compound, case, functional, remark, energy of the pair of substitutional F and a vacancy on Ru sites above the most stable state of F there [eV]
F diffusion along the coincidence interface of Ru(0001) with Si-terminated 3C-SiC(111), "matched at 4:3 surface cells, rotated by 30°, SiC strained by 1.4% and 1.4%", r2SCAN, this method missed its lab check; an idealized interface; not relaxed in its magnetic state, 0.69